Simulation summary

compound & space group & case & method & remark & surface formation energy with respect to the bulk and H2 molecules [J/m2] \\
\hline
ST12 Ge & - & (001) face, 8.8 Å film, hydrogen-capped & DFT-PBEsol & - & 0.507 \\
zinc-blende Si0.5Ge0.5 & F-43m, cubic & (110) face, 9.9 Å film, hydrogen-capped & DFT (r2SCAN) & doubtful: it includes the strain energy of another functional's geometry & 0.231 \\